Calculated properties

thermal ALD of NiSi on Ni/Si-terminated NiSi(111) from Ni(iPr-amd)2, then SiCl4, then H2, doses: 10 Pa for 2 s then 100 Pa for 10 s then 100 Pa for 10 s, with 5 s purges, iPr-amd: N,N'-diisopropylacetamidinate | a mean-field microkinetic model on rev-vdW-DF2 (worse than guessing on published processes) (remark: this model missed its lab check; growth from the precursor alone may be false; the precursor already loosens a ligand as it lands; the model has no sink for the precursor's carbon, so any that stays limits growth; self-limited growth, off the film's composition) | net Ni growth per cycle (400 °C): 1.5 atoms/nm² | net Si growth per cycle (400 °C): 0.00 atoms/nm²
Ni(PF₃)₄/purge/SiH₂I₂/purge thermal ALD cycle for Ni₂Si on δ-Ni₂Si(100) (Ni-terminated, axes ordered b < a < c), doses: 10 Pa for 2 s then 100 Pa for 10 s, with 5 s purges | a mean-field microkinetic model on optB88-vdW//rev-vdW-DF2 (worse than guessing on published processes) (remark: this model missed its lab check; growth from the precursor alone may be false; some by-products' volatility is assumed; saturation is unsure, as dense layers rebuild the surface; unlimited, CVD-like growth from an endless supply of gas, off the film's composition) | net Ni growth per cycle (100 °C): 0.94 atoms/nm² | net Si growth per cycle (100 °C): 1.9 atoms/nm² | net Ni growth per cycle (200 °C): 1.1 atoms/nm² | net Si growth per cycle (200 °C): 2.2 atoms/nm² | net Ni growth per cycle (300 °C): 1.0 atoms/nm² | net Si growth per cycle (300 °C): 2.0 atoms/nm²
thermal ALD of NiSi2 on Si-terminated NiSi2(111) from Ni(tmeda)Cl2, then SiCl4, then H2, doses: 10 Pa for 2 s then 100 Pa for 10 s then 100 Pa for 10 s, with 5 s purges, tmeda: tetramethylethylenediamine | a mean-field microkinetic model on RPBE//rev-vdW-DF2 (worse than guessing on published processes) (remark: this model missed its lab check; growth from the precursor alone may be false; the model has no sink for the precursor's carbon, so any that stays limits growth; some by-products' volatility is assumed; the precursor may be bound too weakly, as this method favours another spin; saturation is unsure, as dense layers rebuild the surface; no growth of NiSi2; that may be false, as this functional puts deposition too far uphill) | net Ni growth per cycle (100 °C): 0.00 atoms/nm² | net Si growth per cycle (100 °C): 0.00 atoms/nm²